DFT results

K3CuSn4 [#59]
functional: HSE06
total magnetic moment per atom: 0.00 Bohr magnetons per atom

Cu2NiV2O7 [#167], temperature: 300
functional: Boltzmann equation in PET-OMat, on a structure that the potential relaxed and DFT didn't
direction-averaged lattice thermal conductivity at 300 K from the phonon BTE with a machine-learning interatomic potential: 2.35 W/(m·K)
κL along the highest-κL direction (BTE, MLIP, 300 K): 2.35 W/(m·K)
LTC in the most thermally resistive direction at 300 K from the phonon Boltzmann equation with MLIP force constants: 2.35 W/(m·K)
max-to-min anisotropy ratio of the phonon thermal conductivity at 300 K from BTE calculations with a machine-learned force field: 1.00
Tr(κL)/3 of the isotope-pure crystal at 300 K from the phonon Boltzmann equation with an ML interatomic potential: 2.36 W/(m·K)
MLIP-predicted mean relative line width of the phonon modes at 300 K from the Peierls-Boltzmann equation: 3.63 %

Cr2SiO5 [#141]
functional: HSE06
calculated energy gap: 4.65 eV

Pb3Te2Se [#164]
functional: r²SCAN+rVV10
theoretical density: 8.18 g cm⁻³
energy above the lowest-energy combination of other phases: 7 meV atom⁻¹
cohesive energy of the solid: 3.38 eV/atom

NaCuAl2Te4 [#82]
functional: r²SCAN+rVV10
total magnetic moment per atom: 0.00 Bohr magnetons per atom

VOF3 [P-421m]
functional: the Bethe-Salpeter equation for an X-ray absorption spectrum (on r²SCAN's bands)
O K-edge XANES first-peak cross section (BSE): 4.79 Mb

YNbB4 [#191], (10-13) face
functional: r²SCAN
work function φ: 3.11 eV

MgAlSbTe [#160], temperature: 300, mass of: Mg, mass: 112.4
functional: Boltzmann equation in PET-MAD, on a structure that the potential relaxed and DFT didn't, with Mg's mass set to 112.4
coherence fraction κC/κL at 300 K (MLIP, BTE, one element's mass changed): 0.34 %
4ph share of the total scattering rate of heat-carrying phonons at 300 K (phonon BTE with an ML potential, mass substitution on one element): 17.8 %
mean free path above which phonons carry half of the heat at 300 K (Boltzmann transport equation, machine-learned potential, altered mass for one element): 91.6 nm
a-axis lattice thermal conductivity at 300 K (BTE, machine-learned potential, atomic mass of one element modified): 13.46 W/(m·K)
κph,b (300 K, BTE with an ML potential, modified mass for one atomic species): 13.46 W/(m·K)
phonon thermal conductivity in the c direction at 300 K from the Boltzmann transport equation using a machine-learned interatomic potential, with one element's mass altered: 9.22 W/(m·K)

HfSnS3 [#62]
functional: r²SCAN+rVV10
G: 21 GPa
elastic modulus: 53 GPa

CaReB4 [#55]
functional: r²SCAN
theoretical density: 7.24 g cm⁻³
energy above the lowest-energy combination of other phases: -18 meV atom⁻¹
cohesive energy of the solid: 6.18 eV/atom

MgMoTeO6 [P21212]
functional: r²SCAN+rVV10
theoretical density: 4.91 g cm⁻³
energy above the lowest-energy combination of other phases: 11 meV atom⁻¹
cohesive energy of the solid: 5.10 eV/atom

TeSe2 [#164]
functional: r²SCAN+rVV10
G: 19 GPa
elastic modulus: 47 GPa

rhombohedral Lu6MoO12
functional: r²SCAN
total magnetic moment per atom: 0.00 Bohr magnetons per atom

DyCuO3 [#62], gap: HSE06, wavelength: 589, thickness: 30
functional: r²SCAN+U+rVV10 with independent particles and HSE06's gap, where absorption reaches 1 per μm
remark: by direct transitions alone, 0.22 eV above the indirect gap
optical absorption edge taken at α = 1 μm⁻¹: 2.46 eV

Ca2Sn3O8 [#166]
functional: HSE06
calculated min. direct gap: 4.32 eV
calculated E_gap with SO coupling: 4.17 eV

ZrNb2 [P-3m1]
functional: phonons alone in r²SCAN, at 300 K
electron MFP at 300 K from r²SCAN: 1.5 nm